DFT results

Crystal, Space group, Case, Method, Remark, Result
AgTlI2, I4/mcm, "(100) surface, 12.3 Å film", HSE, -, electron affinity (EA) 4.31 eV
NaBC, P-6m2, "Ga substituting for B, 1 in 12", HSE, doubtful: it includes the strain energy of another functional's geometry, substitutional energy 2.79 eV
InVO4-V, -, "Ru_In, 1 out of 8", r²SCAN, -, unit-cell parameter a 4.716 Å; unit-cell edge length b 5.612 Å; unit cell dimension c 4.930 Å; mean dopant–neighbour distance over the 6 closest atoms 2.011 Å; relative variation of the volume per atom -1.097 %
V2MoB6, P6/mmm, -, r²SCAN, -, DOS within ~0.4 eV of E_F 0.399 states/eV per atom
HfZrZn2Ga4, I4/mmm, -, optB88-vdW, doubtful: it includes the strain energy of another functional's geometry, ΔE_f -0.41 eV per atom
TiMoSi (10-10), P-62m, 17.8-Å-thick slab, GGA-PBEsol, -, DOS within ~0.2 eV of E_F 0.822 states/eV per atom
RbLiBr2 (001), P4/nmm, 9.6-Å-thick slab, PBEsol+D3(BJ), -, electron affinity (EA) 1.90 eV
Fe3B4 (010), Immm, 4.4-Å-thick slab, GGA-PBEsol, -, DOS within ~0.2 eV of E_F 0.809 states/eV per atom; spin polarization near the Fermi level -54.80 %; maximum local spin moment 1.620 μ_B
AgCdAlTe3 (010), Cm, 6.6-Å-thick slab, HSE, -, surface formation energy 0.26 J/m^2
Ir8Pt (101), I4/mmm, 3.5-Å-thick slab, r²SCAN, -, work function φ 5.15 eV
BaRuSbO6, P312, "neutral H_i, 27-atom supercell, referenced to the pure elements", GGA-PBEsol, -, formation energy E_f -0.79 eV
Bi2Sb2SeTe5, C2/m, "Mn_Bi, 1 out of 6", r²SCAN+rVV10, -, substitutional energy -0.16 eV
BaSrPt2Ga2 (11-20), P-3m1, 10.9-Å-thick slab, optB88-vdW, -, work function φ 3.34 eV
MgCdTe2, Pmc21, "(110) surface, 4.0 Å film", HSE12s, -, calculated lowest direct bandgap 3.134 eV
BaCaLa (100), P4/nmm, 9.8-Å-thick slab, r²SCAN+SOC, -, surface formation energy 0.54 J/m^2
Ba3Zr2O7, I4/mmm, -, MACE-MPA-0 (machine-learned potential), -, volume 16.7 Å³ per atom
La2RuPd (110), Fm-3m, 5.0-Å-thick slab, r²SCAN+SOC, doubtful: it includes the strain energy of another functional's geometry, surface formation energy 0.69 J/m^2
Ru2PtNiAl4 (110), P4/mmm, 8.5-Å-thick slab, GGA-PBEsol, -, work function φ 4.93 eV
CaMg5InGa, C2/c, -, GGA-PBEsol, -, ΔE_f -0.17 eV per atom
La6GaSb2 (10-10), P-62m, 22.1-Å-thick slab, r²SCAN+D3(BJ)-ATM+SOC, -, DOS within ~0.2 eV of E_F 1.282 states/eV per atom
In2Ga3AsSb4, Imm2, "neutral Ga_In (next to 2 As and 2 Sb), 30-atom supercell, referenced to the pure elements", r²SCAN, -, formation energy E_f 0.02 eV
Cu2CdSiS3Se, Cm, "Cl_S (site 1 of 2), 1 out of 12", HSE, -, calculated largest gap near E_F 1.726 eV; calculated gap between the highest occupied and lowest unoccupied levels 0.000 eV
PtV2S6, C2/m, -, r²SCAN+D3(BJ), -, average spacing between adjacent layers 5.731 Å
Co5PtAl8, P2/m, -, PET-OMat-S (machine-learned potential), doubtful, mixing enthalpy with respect to R-3m Pt3Al4 and R-3m Co3Al4 15.28 meV atom⁻¹